LAK on r2SCAN geometries run on reduced-density amorphous InGaZnO₄ (ρ = 5.24 g cm⁻³), O atom (bonded to 1 In and 2 Ga at 1.81 to 2.14 Å), defect-free, quenched sample 2 (remark: such values missed their lab check; a learned potential made the glass) finished: quadrupole coupling C_Q of ¹⁷O = 4.78 MHz
LAK on r2SCAN geometries run on amorphous indium zinc oxide with an atomic In:Zn ratio of 2:1, O atom (bonded to 2 In and 2 Zn at 1.97 to 2.27 Å), defect-free, quenched sample 1 (remark: such values missed their lab check; a learned potential made the glass) finished: quadrupole coupling C_Q of ¹⁷O = 2.21 MHz
LAK on r2SCAN geometries run on amorphous In-Ga-Zn oxide (In:Ga:Zn = 1:1:4), O atom (bonded to 1 Ga and 2 Zn at 1.81 to 1.95 Å), defect-free, quenched sample 4 (remark: such values missed their lab check; a learned potential made the glass) finished: quadrupole coupling C_Q of ¹⁷O = 4.82 MHz
LAK on r2SCAN geometries run on amorphous In-Ga oxide (In:Ga = 1:2), O atom (bonded to 3 Ga; 2.64 Å from the defect) at interstitial H (charge +1; as a hydroxyl; nearest metals Ga at 2.3 Å, In at 2.5 Å, In at 2.5 Å, Ga at 2.7 Å and Ga at 2.9 Å) (remark: such values missed their lab check; a learned potential made the glass) finished: quadrupole coupling C_Q of ¹⁷O = 4.76 MHz
r2SCAN run on amorphous Ga-Zn oxide (Ga:Zn = 1:5), O atom (bonded to 4 Zn; 3.62 Å from the defect) at an O vacancy holding two H (charge +2; as one H on metal and a hydroxyl; the missing O was bonded to 2 Ga and 1 Zn; nearest metals Ga at 1.4 Å, Zn at 1.9 Å, Ga at 2.3 Å, Zn at 3.6 Å and Zn at 3.6 Å) (remark: such values missed their lab check; a learned potential made the glass; includes a lasting rearrangement of the glass) finished: quadrupole coupling C_Q of ¹⁷O = 1.72 MHz, field-gradient asymmetry η = 0.80
LAK on r2SCAN geometries run on a-In–Ga–Zn–O with cation ratio In:Ga:Zn = 1:1:2, O atom (bonded to 2 In and 2 Zn at 1.93 to 2.22 Å), defect-free, quenched sample 2 (remark: such values missed their lab check; a learned potential made the glass) finished: quadrupole coupling C_Q of ¹⁷O = -1.41 MHz
r2SCAN run on a-In–Ga–Zn–O with cation ratio In:Ga:Zn = 3:2:1, O atom (bonded to 2 Ga and 1 Zn; 2.49 Å from the defect) at an O vacancy (charge 0; the missing O was bonded to 3 In and 1 Ga; nearest metals In at 1.4 Å, Ga at 2.1 Å, In at 2.3 Å, In at 2.6 Å and Zn at 3.3 Å) (remark: such values missed their lab check; a learned potential made the glass; it may ionize in a larger cell) finished: quadrupole coupling C_Q of ¹⁷O = -4.07 MHz, field-gradient asymmetry η = 0.63
r2SCAN run on a-In–Ga–Zn–O with cation ratio In:Ga:Zn = 2:2:1, O atom (bonded to 1 In and 2 Ga; 3.34 Å from the defect) at interstitial H (charge -1; as a hydroxyl; nearest metals Ga at 2.3 Å, Ga at 2.8 Å, In at 2.9 Å, Zn at 2.9 Å and In at 3.3 Å) (remark: such values missed their lab check; a learned potential made the glass; metals trap two of the electrons, and in HSE06 such forms are almost never as stable as charge +1; includes a lasting rearrangement of the glass) finished: quadrupole coupling C_Q of ¹⁷O = 5.04 MHz, field-gradient asymmetry η = 0.73